zinc-blende gallium arsenide, I-for-As substitution / r²SCAN with HSE06 band edges / transition level above valence band (+2/+1) 1.33 eV / transition level below conduction band (+2/+1) 0.02 eV / transition level above valence band (+1/0) 1.33 eV / transition level below conduction band (+1/0) 0.02 eV
La<sub>10</sub>Si<sub>8</sub>O<sub>3</sub> in P6/mmm, single aluminum impurity atom / r2SCAN meta-GGA (remark: it replaces Si) / heat of solution at saturation 0.18 eV / change of volume 6.8 Å³ per solute atom
Zn<sub>4</sub>P<sub>6</sub>ON<sub>12</sub> in I-43m, O self-interstitial / r²SCAN with HSE06 band edges / unpaired electrons (charge 0) 0.00 / unpaired electrons (charge -1) 1 / unpaired electrons (charge -2) 0.00
γ-tantalum oxynitride, Ta self-interstitial / r²SCAN with HSE06 band edges (remark: further charges may be stable) / zero phonon line (hole capture at charge +3) 2.30 eV / relaxation energy (hole capture at charge +3) 0.79 eV / mean phonon energy (hole capture at charge +3) 44 meV / classical barrier to nonradiative capture (hole capture at charge +3) 0.72 eV / emission peak if radiative (hole capture at charge +3) 1.51 eV / emission width at 300 K (hole capture at charge +3) 0.53 eV
Ba<sub>3</sub>BAsS<sub>7</sub> in Pnma, (010) face, terminated by a half layer of S, with a half layer of S and Ba<sub>3</sub>BAsS<sub>3</sub> beneath / r²SCAN+rVV10 / filled surface states above valence top 0.46 eV / tensile surface stress averaged over directions 0.1 N/m
sulfur trioxide in P2<sub>1</sub>/c, (10-1) face, O-terminated, with S beneath, from the bulk band edges / HSE06 hybrid DFT / ionization potential 10.6 eV
rock-salt titanium carbide, interstitial C (C<sub>i</sub>) diffusion, path: the easiest / r²SCAN on a learned potential's paths / migration barrier 0.34 eV
NbMn<sub>2</sub>P<sub>12</sub> in C2/c, (001) face, P-terminated, with Mn beneath / r2SCAN meta-GGA / work function 4.8 eV
BaMo<sub>4</sub>O<sub>8</sub>(PO<sub>4</sub>)<sub>2</sub> in I-42m, missing O atom, site 8i at 0.13 0.13 0.59 / r²SCAN with HSE06 band edges / unpaired electrons (charge +2) 0.00 / unpaired electrons (charge +1) 1 / unpaired electrons (charge 0) 0.00 / unpaired electrons (charge -1) 1
β-V2O5 in P21/m, interstitial V / r²SCAN+rVV10 with HSE06 band edges / emission width at 300 K (hole capture at charge +4) 0.60 eV
rhombohedral lanthanum oxyfluoride in R-3m, missing O atom / HSE06 hybrid DFT (remark: further charges may be stable) / transition level above valence band (+2/+1) 3.63 eV / transition level below conduction band (+2/+1) 2.22 eV / transition level above valence band (+1/0) 4.62 eV / transition level below conduction band (+1/0) 1.23 eV
urusovite (CuAlO(AsO<sub>4</sub>)), (10-2) face, O-terminated, with O beneath / r2SCAN meta-GGA / filled surface states above valence top 0.64 eV / empty surface states below conduction bottom 0.50 eV / tensile surface stress averaged over directions 0.5 N/m
2H-molybdenum disulfide in P6<sub>3</sub>/mmc, pair made of an O-for-S substitution and H at an interstitial site / HSE06 hybrid DFT / transition level above valence band (+1/0) 1.01 eV / transition level below conduction band (+1/0) 0.43 eV
cubic BaPtAs, neutral missing As atom, As-rich / r²SCAN+rVV10 / defect formation energy 3.3 eV
Cd<sub>3</sub>O<sub>2</sub>S in Cc, missing S atom / r²SCAN with HSE06 band edges (remark: further charges may be stable) / transition level above valence band (+2/+1) 1.09 eV / transition level below conduction band (+2/+1) 0.05 eV / transition level above valence band (+1/0) 1.13 eV / transition level below conduction band (+1/0) 0.01 eV
TaWB in Cmcm, (010) surface, ending in B over Ta / r2SCAN meta-GGA / work function 5.1 eV